[r²SCAN] tetragonal gallium aluminum phosphide Ga4AlP5 (100) surface in I-4m2, 3.9 Å film: VBM depth below vacuum = 5.91 eV
[GW (G0W0@PBE)] cubic Al4AsP3 in P-43m: calculated VBM–CBM gap = 1.93 eV
[HSE06@PBE] orthorhombic indium monoiodide (001) surface in Cmcm, 9.3 Å film: calculated lowest direct bandgap = 2.332 eV
[PBE] monoclinic tantalum rhenium silicide TaReSi4 (100) surface in C2/m, 11.9 Å film: electron work function = 5.05 eV
[PBEsol] trigonal Co-Cu compound CoCu2 (11-20) surface in P-3m1, 3.7 Å film: net magnetic moment μ = 0.62 Bohr magnetons per atom
[PBEsol] orthorhombic titanium vanadium silicide TiVSi4 (110) surface in F222, 8.1 Å film: surface formation energy = 2.64 J/m²
[PET-MAD-S 1.6 (machine-learned potential)] monoclinic Ta3GeSi5 (001) surface in C2, 6.6 Å film: surface formation energy = 2.34 J/m²
[PBE] Zr3TiN4 in P4/mmm, Pb substituting for Zr (site 1 of 2), under +0.75% of biaxial strain in the (001) plane, 1 in 12: DOS within ~0.4 eV of EF = 0.389 states/eV per atom